Computed values

r2SCAN meta-GGA run on Cr6ZrGe6 [Amm2] finished: elastic modulus c44 = 87.5 GPa, elastic modulus c55 = 87.6 GPa, elastic modulus c66 = 89.2 GPa
r2SCAN meta-GGA run on Al8InSr5 [R-3m] finished: elastic modulus c11 = 91.1 GPa, elastic modulus c12 = 22.4 GPa, elastic modulus c13 = 22.5 GPa, elastic modulus c33 = 88.8 GPa, elastic modulus c44 = 31.0 GPa, elastic modulus c14 = 7.5 GPa